Computed values

[GGA-PBEsol] ordered Cd0.25Hg0.25Zn0.5Se0.5Te0.5 (space group #6), 1/1 superlattice: average bond length from Hg to its 4 closest atoms = 2.695 Å, average bond length from Cd to its 4 closest atoms = 2.678 Å
[r²SCAN] CdHgS2 (space group Pca21), 2 + 2 superlattice: average bond length from Hg to its 4 closest atoms = 2.571 Å